DFT results

## Zn32Ta15VO72 (P3)
DFT (r2SCAN) results
theoretical band gap: 2.68 eV

## ScMnPt2 (P4/mmm), (111) surface
DFT (r2SCAN) results
surface energy: 1.45 J/m2

## Ti11Se4 (No. 12)
DFT (r2SCAN) results
largest atomic moment: 0.98 μB
magnetisation: 0.00 T
size of the spin polarisation at Fermi level: 0.00 %

## Sn16AuCa7O32 (No. 8)
DFT (r2SCAN) results
shear modulus: 35 GPa
Young's modulus: 90 GPa

## Fe4DyBaO7 (No. 1), interstitial magnesium (Mg_i)
r2SCAN+U results
remark: 4f moments left out
voltage for one added Mg atom: 0.18 V
volume that one added Mg atom takes up: 21.5 Å³
change of the cell's net moment with one Mg atom added: -2 μB

## HfBeSi (P63/mmc)
DFT (r2SCAN) results
volume: 14.0 Å³/atom

## CrScGe2 (No. 55)
a learned potential, on slabs that it relaxed and DFT didn't results
mean surface energy of the equilibrium shape, from slabs that a learned potential relaxed and DFT didn't: 1.71 J/m²
share of the equilibrium shape on its main form of face, from slabs that a learned potential relaxed and DFT didn't: 24 %
flatness of the equilibrium shape, from slabs that a learned potential relaxed and DFT didn't: 1.03
elongation of the equilibrium shape, from slabs that a learned potential relaxed and DFT didn't: 1.08
sphericity of the equilibrium shape, from slabs that a learned potential relaxed and DFT didn't: 0.96

## VTaO5 (No. 85)
the study of doping limits (r2SCAN, against HSE06's band edges) results
n-type doping limit below the conduction-band bottom: -0.75 eV

## AgCaSb (1 0 0) (No. 62)
DFT (r2SCAN) results
surface energy: 0.74 J/m2

## half-Heusler PdMnSb (No. 216)
DFT (r2SCAN) results
largest atomic moment: 4.18 μB
magnetisation: 0.82 T
size of the spin polarisation at Fermi level: 37 %
lead of parallel spins over the best other order: 110 meV per magnetic atom
experiment: ordered moment = 3.95 μB (half-Heusler, for Mn, spin moment only, XMCD sum rules), saturation moment per atom = 1.32 μB (C1b)

## monoclinic NbLaO4
PBE0 results
magnetic moment: 0.00 μB/atom

## NbBi3O7 (No. 20)
a search for surface states (r2SCAN) results
remark: may differ on a face or cut of like energy
theoretical reach of empty surface states into the gap: 0.00 eV
theoretical reach of filled surface states into the gap: 0.06 eV
theoretical part of the gap that surface states fill: 0.06 eV

## CdI2-type PdTe2
rev-vdW-DF2 results
formation energy: -0.34 eV/atom
experiment: formation enthalpy = -75.75 kJ/mol (298.15 K, solution calorimetry)

## Ga6Y (No. 125)
DFT (r2SCAN) results
formation energy: -0.35 eV/atom

## Zr3InN2 (10-10) (No. 194)
RPBE results
adsorption energy of H by RPBE: -0.60 eV

## Co7Si16As (No. 225)
DFT (r2SCAN) results
theoretical band gap: 0.00 eV

## Zn2Rh3Sr (11-21) (No. 191)
r2SCAN+rVV10 results
surface energy: 1.66 J/m2

## Sc3RhSi3 (Pnma)
DFT (r2SCAN) results
mean energy of a set of vacancies: 2.09 eV

## ordered Zr0.75Ti0.25As (1 0 0) (No. 221)
the study of adsorption in HSE06 (starting from r2SCAN's structures) results
remark: on one of two sides that nearly tie
adsorption energy of H by HSE06: 0.25 eV
adsorption energy of OH by HSE06: -1.026 eV
adsorption energy of H less that of OH by HSE06: 1.28 eV

## YTi4N5 (Immm)
DFT (r2SCAN) results
density: 5.57 g/cm³
energy above competing phases: 132 meV/atom
cohesive energy: 6.49 eV/atom
states at Fermi level: 0.38 per eV per atom

## HgCa3 (No. 62)
r2SCAN+rVV10 results
formation energy: -0.34 eV/atom
experiment: formation enthalpy = -118 kJ/mol (298 K, Knudsen effusion mass spectrometry)

## Zn4O9As2 (1 1 -1) (No. 14)
the study of adsorption in HSE06 (starting from r2SCAN's structures) results
adsorption energy of OH by HSE06: 2.37 eV

## Co2GdB2 (No. 139)
DFT (r2SCAN) results
formation energy: -0.48 eV/atom

## ZrCoCd (Cmcm)
DFT (r2SCAN) results
magnetic moment: 0.00 μB/atom

## Pd2Ca2Sb (No. 43)
DFT (r2SCAN) results
theoretical band gap: 0.00 eV

## CsCl-type ZnTi (3 1 0)
DFT (r2SCAN) results
surface energy: 2.20 J/m2

## PbKIO6 (0001) (No. 149)
DFT (r2SCAN) results
surface energy: 0.31 J/m2

## Co3Fe4(PO4)6 (P-1)
r2SCAN+U results
largest atomic moment: 3.97 μB
magnetisation: 0.00 T
lead of parallel spins over the best other order: -15 meV per magnetic atom

## MgCu2 (Fd-3m)
RPBE results
adsorption energy of H by RPBE: -0.308 eV
adsorption energy of CO by RPBE: -0.86 eV
adsorption energy of H less that of CO by RPBE: 0.55 eV

## Ti3V3C (Fd-3m)
DFT (r2SCAN) results
shear modulus: 51 GPa
Young's modulus: 138 GPa

## MgAg2SiTe4 (No. 82)
derived from HSE06, and from the study of doping limits (r2SCAN, against HSE06's band edges) results
span between the two doping limits: 0.58 eV

## dreyerite (VBiO4), neutral vacancy on the oxygen sublattice (v_O), in the oxygen-rich limit
DFT (r2SCAN) results
formation energy: 4.90 eV